{"formula": "IrSi", "sg": "Pnma", "case": "complex of one Ir atom on an Si site and one Si vacancy", "xc": "RPBE", "remark": "the same calculation in r2SCAN missed its lab check on diffusion in compounds; the perfect crystal would probably distort at 0 K; the crystal distorts easily, so it may depend on the cell; may not be converged with the cell's size", "b-axis diffusion activation energy, E_f + Em, stoichiometric crystal at 300 °C [eV]": 3.70}
{"formula": "the Ni vacancy on Si-terminated fluorite NiSi2(111)", "case": "ideal cut, lowest-energy termination", "xc": "RPBE", "remark": "the same calculation in r2SCAN missed its lab check on pure metals' adatoms; which defect holds an off-stoichiometry is unsure; a lower path may exist; a lower form of the defect may exist; this ideal face wouldn't be stable in equilibrium", "activation energy for diffusion (formation + migration), stoichiometric crystal at 300 °C [eV]": 2.30}
{"formula": "Rh2Si", "sg": "Pnma", "case": "complex of one Rh atom on an Si site and one Si vacancy", "xc": "r2SCAN", "remark": "this method missed its lab check on diffusion in compounds; a lower path may exist", "activation energy for diffusion along c (formation + migration), stoichiometric crystal at 300 °C [eV]": 5.60}
{"formula": "Pd2Si", "sg": "P-62m", "case": "complex of one Si atom on an Pd site and one Pd vacancy", "xc": "PBEsol", "remark": "the same calculation in r2SCAN missed its lab check on diffusion in compounds; its lowest form is 2 × Pd vacancy plus Si interstitial; a lower path may exist; may not be converged with the cell's size; the crystal distorts easily, so it may depend on the cell", "Q⊥c (formation plus migration), stoichiometric crystal at 300 °C [eV]": 3.99}
{"formula": "surface Ca vacancy on Ca/Si-terminated CaSi(001) (CrB structure)", "case": "ideal cut", "xc": "r2SCAN", "remark": "this method missed its lab check on pure metals' adatoms; its lowest form is Si vacancy plus Si on Ca's site; may not be converged with the cell's size; this ideal face wouldn't be stable in equilibrium; uses lower magnetic states in which it wasn't relaxed", "diffusion activation energy Q = E_f + Em along [100], stoichiometric crystal at 300 °C [eV]": 2.76}